First-principles data

Within PBEsol (partly with r²SCAN force constants) + T-matrix and Boltzmann transport, an yttrium-for-carbon substitution (Y<sub>C</sub>) in 4H-SiC (4H crystal with 1E20 cm-3 defects of charge +3, Y shifted off the k-type C site as in a vacancy-interstitial complex, carrier-phonon scattering omitted, orientation-averaged) (remark: the same calculation in r2SCAN missed its lab check on dopants that give free carriers; the defect's scattering is probably a little low; from a small supercell, whose images affect the defect strongly; sensitive to a small gap between the defect's levels) is found to have a LTC at 300 K with the defect modelled solely by changes in interatomic force constants of 151 W/m·K.